Calculated properties

Cu2CdSiS2Te2 [Fmm2] / HSE06 / theoretical band gap: 1.17 eV